harmonic transition-state theory on rev-vdW-DF2 run on the reaction OH* → H* + O* on N/Ti-terminated TiN(100) (remark: this method missed its lab check on barriers) finished: log10 of the forward rate constant in s⁻¹ (200 °C) = 1.4, log10 of the forward rate constant in s⁻¹ (300 °C) = 3.3, log10 of the forward rate constant in s⁻¹ (400 °C) = 4.5, log10 of the backward rate constant in s⁻¹ (300 °C, per site at unit coverages) = 7.8
harmonic transition-state theory on optB88-vdW//rev-vdW-DF2 run on CH3CH(CH3)O(ads) → CH3C(CH3)O(ads) + H(ads) on the Rh(111) surface (remark: the same calculation in rev-vdW-DF2 missed its lab check on barriers) finished: log10 of the forward rate constant in s⁻¹ (200 °C) = 7.0, log10 of the forward rate constant in s⁻¹ (300 °C) = 8.0, log10 of the forward rate constant in s⁻¹ (400 °C) = 8.7, log10 of the backward rate constant in s⁻¹ (300 °C, per site at unit coverages) = 7.0
harmonic transition-state theory on rev-vdW-DF2 run on CHCHCCH(ads) → CHCCHC(ads) + H(ads) on the Ru(10-15) surface (remark: this method missed its lab check on barriers) finished: log10 of the forward rate constant in s⁻¹ (200 °C) = 10.5, log10 of the forward rate constant in s⁻¹ (300 °C) = 11.0, log10 of the forward rate constant in s⁻¹ (400 °C) = 11.4, log10 of the backward rate constant in s⁻¹ (300 °C, per site at unit coverages) = 8.4
harmonic transition-state theory on optB88-vdW//rev-vdW-DF2 run on Si3H8_ads + Cl_ads → SiH3SiH2SiH2_ads + HCl_ads over PtSi(011) with Si termination (cell axes b < a < c) (remark: the same calculation in rev-vdW-DF2 missed its lab check on barriers) finished: log10 of the forward rate constant in s⁻¹ (200 °C, per site at unit coverages) = -2.4, log10 of the forward rate constant in s⁻¹ (300 °C, per site at unit coverages) = 0.1, log10 of the forward rate constant in s⁻¹ (400 °C, per site at unit coverages) = 1.8, log10 of the backward rate constant in s⁻¹ (300 °C, per site at unit coverages) = 4.8